At the SevenNet-l3i5 (machine-learned potential) level, TaPd (P4/mmm, tetragonal) shows a bulk modulus of 206 GPa.

At the PBEsol level, Ni$_2$Pt (P$\bar{3}$m1, trigonal) (at the lattice parameters of Ir$_2$Pt) shows a bulk modulus of 95 GPa.

At the r2SCAN level, Sc5SeS4 (R-3m) shows a bulk modulus of 102 GPa.

According to PET-OMat-S (machine-learned potential), Rh$_2$ZnPtBi$_8$ (I4/mmm, tetragonal) has a bulk modulus of 65 GPa.

At the PBEsol level, GeHf$_5$N$_8$ (F$\bar{4}$3m, cubic) shows a bulk modulus of 228 GPa.

At the rVV10 level, lutetium oxide iodide (P4/nmm, tetragonal) (at the lattice parameters of NpOI) shows a bulk modulus of 25 GPa.

According to HSE06, BiGaWO6 (P312) has a bulk modulus of 153 GPa.

According to PET-OMAD-S (machine-learned potential), SnPb$_5$SeTe$_5$ (Cm, monoclinic) has a bulk modulus of 42 GPa.